Simulation summary

gaseous TaMe | PBE0-D3(BJ) | coordination bond length Ta-C, central atom to ligand 2.063 Å | central Ta atomic charge from intrinsic atomic orbitals 0.27 e | QTAIM atomic charge q(Ta) at the central atom 0.45 e